Computed values

Hf3Co2RhAl3 (P-62m) by r²SCAN => energy of formation -0.64 eV/atom
Mg7Ga2Al2 (P-1) by r²SCAN => energy of formation -0.01 eV/atom
ScHf2Co2 (P4/mbm) by r²SCAN => energy of formation -0.17 eV/atom
Y2ScPd9 (P4/mmm) by r²SCAN => energy of formation -0.87 eV/atom
Mg2In4Ga (P1) by r²SCAN => energy of formation -0.04 eV/atom
V6CrRh (Cmmm) by r²SCAN => energy of formation -0.18 eV/atom
Hf2ON2 (P2_1/m) by r²SCAN => energy of formation -2.37 eV/atom
La5AuTe4 (I4/m) by r²SCAN+rVV10 => energy of formation -1.64 eV/atom
SrPdGa3 (Cmcm) by r²SCAN => energy of formation -0.66 eV/atom
BaBe2As2 (I4/mmm) by r²SCAN => energy of formation -0.78 eV/atom
Na3Pu2SnS6 (C2/m) by r²SCAN => energy of formation -1.57 eV/atom
Ca2NiSbO6 (P2_1/m) by r²SCAN+U => energy of formation -2.21 eV/atom
Ca2Ni4As3P (P-4m2) by r²SCAN => energy of formation -0.75 eV/atom
Na2ReF6 (P4_2/mnm) by r²SCAN => energy of formation -2.71 eV/atom
C24H26N8 (P-1) by r²SCAN+rVV10 => energy of formation 0.00 eV/atom
RbKPuBr6 (Cc) by r²SCAN+U => energy of formation -1.82 eV/atom
Rb6Pd3Br4Cl8 (Amm2) by r²SCAN+rVV10 => energy of formation -1.56 eV/atom
RaEuAgS3 (C2/m) by r²SCAN+rVV10 => energy of formation -1.67 eV/atom
NaNp2S3 (Immm) by r²SCAN => energy of formation -1.94 eV/atom
Fe5Co3 (I4/mmm) by r²SCAN => energy of formation -0.18 eV/atom
Ca3LaIr8 (P3m1) by r²SCAN => energy of formation -0.59 eV/atom
ordered Mg0.5Zn0.5S (Cm) by r²SCAN => energy of formation -1.30 eV/atom
K2BiHCl6 (P1) by r²SCAN+rVV10 => energy of formation -1.55 eV/atom
BiNi2SnO6 (R3) by r²SCAN+U => energy of formation -1.38 eV/atom